compound & space group & method & remark & result \\
\hline
monoclinic YNbNiZn & No. 6 & DFT (r2SCAN) & - & calculated bandgap energy 0.00 eV \\
tetragonal ordered SnZr0.5Ti0.5O3 & No. 99 & PW91 & doubtful: it includes the strain energy of another functional's geometry & structural energy difference relative to the Amm2 form -7.44 meV atom⁻¹ \\